Computed values

Zr/Cu(111) (single adatom) | transition-state theory on PBEsol with r2SCAN+rVV10's prefactor (remark: the same calculation in r2SCAN+rVV10 missed its lab check on barriers; functionals disagree on its spin; only a scale, as the barrier is under 3 kT) | Γ_hop per path in the easiest direction at 25 °C 3.7e+11 s⁻¹ | Γ_hop per path in the easiest direction at 100 °C 4.9e+11 s⁻¹ | Γ_hop per path in the easiest direction at 250 °C 6.7e+11 s⁻¹ | Γ_hop per path in the easiest direction at 400 °C 7.9e+11 s⁻¹
the reaction Al(N(CH3)2)3* → Al(N(CH3)2)2* + N(CH3)2* on Al/Ni-terminated NiAl(110) precovered with 3.0 (EtCp) per nm², 1.64 nm² cell | harmonic transition-state theory on RPBE//rev-vdW-DF2 (remark: it may split as it lands; the layer rearranges into a higher form than its reference, and a lower one may exist; may be too fast, as any rise to the separated fragments isn't counted; the reactant is unbound in this method, so this means little) | log10 k_fwd (s⁻¹) at 200 °C -29.5 | log10 k_fwd (s⁻¹) at 300 °C -22.7 | log10 k_fwd (s⁻¹) at 400 °C -18.0
a 5-atom Nb cluster on Ta(110), unreacted with the surface | PBEsol (remark: the same calculation in r2SCAN+rVV10 missed its lab check) | total energy difference, heaped or upright configuration minus flat-lying configuration 0.78 eV
amorphous Ga-Zn oxide (Ga:Zn = 1:1), Zn atom (bonded to 4 O; 3.69 Å from the defect) at an O vacancy (charge 0; the missing O was bonded to 3 Ga; nearest metals Ga at 1.5 Å, Ga at 1.9 Å, Ga at 2.1 Å, Zn at 3.2 Å and Zn at 3.6 Å) | r2SCAN (remark: not checked against measurements; a learned potential made the glass; includes a lasting rearrangement of the glass; with the core hole its sign may differ) | initial-state ΔBE(Zn 1s) vs. the Zn mean in the defect-free film 0.07 eV | initial-state Zn 1s core-level binding energy shift relative to the same atom in the defect-free structure -0.09 eV
alpha-quartz SiO2 (P3221), Ge on Si's site next to Hf on Si's site, charge -1, spin 1/2, about C1 symmetry, nucleus: O with 1 Si at 1.61 Å, 1 Ge at 1.96 Å and 1 Hf at 2.55 Å, 1.96 Å from the atom with the most spin | r2SCAN on HSE06 geometries (remark: a lower, rearranged state exists) | C_Q(¹⁷O) 3.85 MHz | N↑ − N↓ in the atom's Voronoi cell 0.158 electrons
aminated monoclinic HfO2(001) with 3.8 bridging NH2 and 3.8 bridging OH per nm², band of the antisymmetric N-H stretch of NH2 bonded to two Hf (3 modes per cell) at the reacting site before the step N-H* + HfCl4 → N-HfCl3* + HCl, slab model with a cell area of 1.1 nm² | r2SCAN+rVV10 | mean internuclear distance r of the bonds taking part in the stretch 1.014 angstrom | Cartesian harmonic force constant k coupling the two atoms along their bond 40.9 eV/Å²
polar o-HfO2 co-doped on the cation sublattice with Mg (6.25%) and Ta (12.5%), zero stress, single Hf26Ta4Mg2O64 SQS, lowest-energy unconstrained switching path found, 32 f.u. reversed | HSE06 on r2SCAN+rVV10 geometries (remark: not checked against measurements; the saddle is unconfirmed) | ferroelectric switching barrier 12.3 meV per formula unit
β-Si3N4(0001) with 6.0 NH2 and 6.0 NH per nm², band of the N-H stretch of weakly hydrogen-bonded NH bonded to two Si (one mode per cell) at the reacting site after the step Ru(dmbd)(CO)3 → Ru(dmbd)(CO)2* + CO (dmbd = 2,3-dimethylbutadiene), 1.5 nm² cell | PBEsol (remark: not checked against measurements; the product may have lower forms) | per-cell infrared absorption intensity for light polarized normal to the surface 5.4 km/mol
acetylacetone (enol) adsorbed on GaAs(100)-(2×2), ending in As-S pairs, intact molecule, surface coverage 0.78 nm^-2 | RPBE-D3//r2SCAN+rVV10 (remark: not checked against measurements) | E_ads (negative for stable adsorption) -0.69 eV
H_O (one H on an O site) in amorphous In-Mg-Zn oxide with In:Mg:Zn = 3:1:2, q = 0, H–Zn = 1.81 Å, H–In = 1.86 Å, nearest O at 2.74 Å from H | r2SCAN (remark: a learned potential made the glass) | Q_B(H) -0.46 e
SiH3CH3* → SiH2CH3* + H* on O-precovered, Si-terminated tetragonal WSi2(112) (12.9 O/nm²), periodic surface cell of 1.24 square nanometres | rev-vdW-DF2 (remark: not checked against measurements; the surface itself rearranges; may include a further rebuilding of the surface) | reaction energy at infinite separation of the adsorbed species -0.14 eV
orthorhombic antipolar ZrO2 (space group No. 61, Pbca) containing silicon on 3.12% and titanium on 3.12% of its cation sites, cell and ions relaxed to zero stress, single Zr30SiTiO64 SQS cell | r2SCAN+rVV10 (remark: not checked against measurements) | shortest lattice parameter of the pseudocubic cell 5.012 angstrom | intermediate axis length of the pseudocubic unit cell 5.074 angstrom | max(a_pc, b_pc, c_pc) 5.231 angstrom
Si4O5N2 on Si(001), Si dangling bond (backed by three Si, a model of the Pb1 centre) with As in place of the Si near the interface, 1.1 Å into the Si from interface 2 | r2SCAN (remark: one site in one model; not checked against measurements) | passivation reaction energy (negative if exothermic) exchanging atoms with grey As and Si (Fermi level at mid-gap of Si) -1.35 eV
W/Ir(111) (single adatom, B step, triangular microfacet) | transition-state theory on r2SCAN+rVV10 (remark: this method missed its lab check on barriers; the search for paths was incomplete; the adatom is metastable, as it's lower once it enters or rearranges the surface; a saddle lies slightly off the traced path) | rate constant k(25 °C) per path for descent of the step by hopping 2100 s⁻¹ | rate constant k(100 °C) per path for descent of the step by hopping 140000 s⁻¹ | rate constant k(250 °C) per path for descent of the step by hopping 1.7e+07 s⁻¹ | rate constant k(400 °C) per path for descent of the step by hopping 2.3e+08 s⁻¹
otherwise clean Ge(001)-2×1, reaction BCl2* → BCl* + Cl* (decomposition of an adsorbed fragment; the group's Cl moves to a surface Ge atom that is three or more bonds from its site, and its B atom bonds to a surface Ge atom that is bonded to its site) at neighbouring atoms of two dimers in one row (Ge-BCl2 and Ge-Cl), 2.56 nm² cell | HSE06-D3(BJ)//r2SCAN+rVV10 (remark: not checked against measurements; other bonds change too) | reaction energy (ΔE_rxn) 0.30 eV
added nitrogen atom in amorphous Ru50Ta50, single-cell result, most stable binding site, local environment Ta 2.06, 2.07, 2.10, 2.16, 2.19 Å, without zero-point energy | PBEsol on rescaled r2SCAN geometries (remark: not checked against measurements; a most stable site has a host atom moved to another place, and a lower one may have been missed; a learned potential made the glass) | solution energy E_s per dissolved atom at the energetically preferred site, from N2 gas -2.18 eV